DFT results

According to ωB97X-D3(BJ), gaseous CoCl2(NHMe2)⁻ (triplet, in loosely held pieces, anion of: dichloro(dimethylamine)cobalt) has a shortest Co–Cl interatomic distance of 2.175 Å and a Co-N internuclear distance of 3.653 Å.
At the PBE0-D3(BJ) level, gaseous [CoCl2]2 (remark: a ground state's spin is unsure) shows a min. d(Co-Cl) (central atom–ligand) of 2.101 Å, a d_max(Co-Cl), center to ligand of 2.276 Å, an IAO partial charge of the central Co atom of 1.17 e, a q_Bader(Co), central atom of 1.17 e and a central atom–central atom distance of 3.103 Å.